First-principles data

At the AM05 level, MgHgZnSe3 (space group P3m1) shows a formation energy of -0.67 eV atom⁻¹.
According to hybrid DFT (HSE06), Al4C2SSe (space group I-4) has a formation energy of -0.61 eV atom⁻¹.
At the hybrid DFT (HSE06) level, tetragonal Sr2CoAuC (space group P4/mmm, #123) shows a formation energy of -0.02 eV atom⁻¹.
At the DFT (LDA) level, CaPdNiP2 (space group I-4m2) (remark: doubtful: it includes the strain energy of another functional's geometry) shows a formation energy of -0.91 eV atom⁻¹.
According to r2SCAN+rVV10, tetragonal MgZn4O5 (space group I-4m2, #119) has a formation energy of -1.90 eV atom⁻¹.
According to r2SCAN+SOC, tetragonal ZrIr2Ga (space group I4/mmm, #139) has a formation energy of -0.81 eV atom⁻¹.
At the MACE-MPA-0 (machine-learned potential) level, orthorhombic Ir4Ni (space group Immm, #71) shows a formation energy of 0.01 eV atom⁻¹.
At the rev-vdW-DF2 level, monoclinic K2PbZrTe4 (space group P2/m, #10) (remark: doubtful: it includes the strain energy of another functional's geometry) shows a formation energy of -0.87 eV atom⁻¹.
According to vdW-DF-cx, monoclinic SrPb2O2Cl2 (space group C2/m, #12) has a formation energy of -1.88 eV atom⁻¹.
According to r2SCAN+rVV10+SOC, PbZn3S4 (space group P-43m) has a formation energy of -0.73 eV atom⁻¹.
According to hybrid DFT (HSE06), hexagonal Nb3AsP2 (space group P-6m2, #187) has a formation energy of -1.07 eV atom⁻¹.
At the DFT (r2SCAN) level, MoPd3Zn2 (space group P4/mmm) shows a formation energy of -0.37 eV atom⁻¹.
According to DFT (LDA), hexagonal BaZn2 (space group P6/mmm, #191) has a formation energy of -0.08 eV atom⁻¹.
According to DFT (r2SCAN), cubic Cu4InSn (space group F-43m, #216) has a formation energy of 0.04 eV atom⁻¹.
According to hybrid DFT (HSE06), cubic Rb2LiYI6 (space group Fm-3m, #225) has a formation energy of -1.64 eV atom⁻¹.
According to optB86b-vdW, cubic Rh3Ru (space group Pm-3m, #221) has a formation energy of 0.04 eV atom⁻¹.
According to PET-MAD-S 1.6 (machine-learned potential), monoclinic MgGaTlSe2Te2 (space group C2, #5) has a formation energy of -0.63 eV atom⁻¹.
At the PET-MAD-S 1.6 (machine-learned potential) level, orthorhombic Cd3SnS2Se2 (space group Cmmm, #65) shows a formation energy of -0.60 eV atom⁻¹.
At the DFT-PBEsol level, tetragonal LiZnAsO4 (space group I-4, #82) shows a formation energy of -1.63 eV atom⁻¹.
At the LAK level, tetragonal Ag2CdZrO4 (space group I-4, #82) (remark: doubtful: it includes the strain energy of another functional's geometry) shows a formation energy of -1.75 eV atom⁻¹.
At the AM05 level, monoclinic Ta2MoCB2 (space group Pm, #6) (remark: doubtful: it includes the strain energy of another functional's geometry) shows a formation energy of -0.31 eV atom⁻¹.
According to MACE-MPA-0+D3(BJ) (machine-learned potential), trigonal AgAlTe2 (space group P3m1, #156) has a formation energy of -0.19 eV atom⁻¹.
According to MACE-MPA-0 (machine-learned potential), trigonal Ba2Al3InO8 (space group P3, #143) has a formation energy of -2.86 eV atom⁻¹.
According to DFT-PBEsol, tetragonal ScZrTe (space group P4/nmm, #129) has a formation energy of -0.82 eV atom⁻¹.
According to hybrid DFT (HSE06), orthorhombic Al2Sn2Se3S (space group Fmm2, #42) has a formation energy of -0.69 eV atom⁻¹.
At the PET-OMAD-S (machine-learned potential) level, tetragonal PdCuAl2 (space group P4/mmm, #123) shows a formation energy of -0.55 eV atom⁻¹.
At the PET-MAD-S 1.6 (machine-learned potential) level, orthorhombic BaScCuTe3 (space group Cmcm, #63) shows a formation energy of -1.40 eV atom⁻¹.
According to LAK, cubic Mg4InNbO8 (space group F-43m, #216) has a formation energy of -2.83 eV atom⁻¹.
According to DFT (r2SCAN), orthorhombic GaAl2As3 (space group C2221, #20) has a formation energy of -0.57 eV atom⁻¹.
At the MACE-MPA-0 (machine-learned potential) level, L10 TiIr shows a formation energy of -0.85 eV atom⁻¹.
According to DFT (r2SCAN), trigonal Li2GeSTe2 (space group P3m1, #156) has a formation energy of -0.55 eV atom⁻¹.
At the SevenNet-0 (machine-learned potential) level, tetragonal ZrTa2Ti3 (space group P4/mmm, #123) (remark: doubtful: it relaxed to a cell whose proportions differ from the given one's by over 8%) shows a formation energy of 0.00 eV atom⁻¹.